DFT results

Calculations on an orthorhombic CsS (101)/cubic Sc₄C₃ (110) junction with r2SCAN+rVV10 with HSE06 band edges yield a VBM of CsS relative to Sc₄C₃ of -2.34 eV and a CBM of CsS relative to Sc₄C₃ of -0.608 eV.

With GW (G₀W₀@r2SCAN), we obtain for AlSiCN (P3m1) a theoretical electronic band gap of 4.92 eV.

With r2SCAN+rVV10, we obtain for I41/amd Sn(110) on P-3m1 CaMg2As2(10-11) a shortest nearest-neighbor distance across the interface of 2.78 Å and an interfacial dipole of 1.17 eV.

Calculations on tetragonal BaO₂ (001) on an orthorhombic RuP₂ (101) substrate with r2SCAN+rVV10 yield a work of separation (WoS) of 1.02 J m-2, a shortest nearest-neighbor distance across the interface of 1.59 Å and an interfacial dipole of -0.647 eV.

Calculations on an AgNb/a-SiO₂ gate stack with r2SCAN with HSE06 band edges (remark: a learned potential made the glass; doubtful) yield a hole barrier height of 5.44 eV.

Calculations on cubic PdCu₃ (110) on a monoclinic AlGa₃N₄ (010) [wurtzite (11-20)] substrate with r2SCAN+rVV10 yield a shortest nearest-neighbor distance across the interface of 1.94 Å and an interfacial dipole of -0.193 eV.

With r2SCAN+rVV10, we obtain for rhombohedral Bi (011̄2) on a tetragonal PrOBr (001) substrate (remark: this method failed a lab check: work of separation) a work of separation (WoS) of 0.244 J m-2.

Calculations on orthorhombic Bi₂GeO₅ (100) on a monoclinic InGa₃N₄ (010) [wurtzite (11-20)] substrate with r2SCAN+rVV10 yield a work of separation (WoS) of 2.48 J m-2, a shortest nearest-neighbor distance across the interface of 1.90 Å and an interfacial dipole of 0.816 eV.

Calculations on Fm-3m Rh(100) on I-42m Cu2CdGeTe4(001) with r2SCAN+rVV10 with HSE06 band edges (remark: this method failed a lab check: a barrier's change between two metals on one substrate) yield an electron barrier height of 0.373 eV and a hole barrier height of 0.152 eV.

With r2SCAN+rVV10, we obtain for trigonal Si₃N₄ (101̄0) on a cubic C (110) substrate a shortest nearest-neighbor distance across the interface of 1.43 Å.

Calculations on SrP₃ (C2/m) with r2SCAN+rVV10 yield a crystal density of 3.39 g/cm³, an energy relative to competing phases of -44 meV/atom and a cohesive energy of 3.94 eV/atom.

Calculations on fcc Rh (110) on a marcasite-type NiSb₂ (010) substrate, lattice match 2 with r2SCAN+rVV10 yield a work of separation (WoS) of 3.38 J m-2, a shortest nearest-neighbor distance across the interface of 2.56 Å and a work function difference (Rh minus NiSb₂) of -0.0497 eV.